First-principles data

a-InGaZnO (In:Ga:Zn = 2:1:3), O atom (bonded to 2 In and 1 Zn; 3.50 Å from the defect) at interstitial H (charge -1; as a hydroxyl; nearest metals Zn at 2.5 Å, Ga at 2.7 Å, Zn at 2.7 Å, In at 2.9 Å and In at 2.9 Å) by r2SCAN meta-GGA (remark: not checked against measurements; a learned potential made the glass; it may ionize in a larger cell; metals trap two of the electrons, and in HSE06 such forms are almost never as stable as charge +1; includes a lasting rearrangement of the glass; without the cell's charged background, about 0.2 eV higher per unit of positive charge; with the core hole its sign may differ) → initial-state O 1s binding-energy shift (relative to its element's mean in the defect-free film) -0.76 eV, initial-state O 1s binding-energy shift (relative to the same atom without the defect) -0.01 eV